Computed values

| compound | space group | method | remark | E_form [eV atom⁻¹] |
|---|---|---|---|---|
| GePd2Y2 | Immm, orthorhombic | SCAN | doubtful: it includes the strain energy of another functional's geometry | -1.01 |